Computed values

LiNiSn2 in Fm-3m
functional: r2SCAN+rVV10
net spin moment: 0.00 μB/atom